crystal, symmetry, method, remark, CsCuCdSe2–CsCuCdS2 mixing energy (Cmme endmembers as reference) [meV atom⁻¹]
CsCuCdSeS, C2/m, PET-OMAD-S (machine-learned potential), doubtful: the cell and its end members may not have kept one structure, 3.255
Cd2Cs2Cu2S3Se, Cm, HSE06, doubtful: the cell and its end members may not have kept one structure, 1.497